DFT results

| Crystal | System | Theory | Remark | Result |
|---|---|---|---|---|
| clean silicon (001) surface with a 2×1 reconstruction | reaction Si4H10(g) → Si2H5* + Si2H5* (dissociative adsorption; the two halves go to facing atoms of two dimer rows) at whichever two nearby dimer atoms give the lowest path (bare Si and bare Si), 2.36 nm² cell | r2SCAN+rVV10 | - | Si-Si distance at the transition state (a bond that the reaction forms, shorter of two) 3.06 Å; Si-Si distance at the transition state (a bond that the reaction forms, longer of two) 3.39 Å; d(Si–Si) at the TS (bond cleaved) 2.41 Å; lower bound on the TS imaginary frequency 61 cm^-1 |
| w-Al0.67Sc0.33N:In with In at 2.08% of cation sites | stress-free, one quasi-random Al31Sc16InN48 cell, single domain | r2SCAN+rVV10 | not checked against measurements | piezoelectric constant e33 2.50 C/m²; piezoelectric constant e31 -0.74 C/m²; piezoelectric constant e15 -0.25 C/m²; e31,f piezoelectric coefficient of a substrate-clamped film -2.34 C/m² |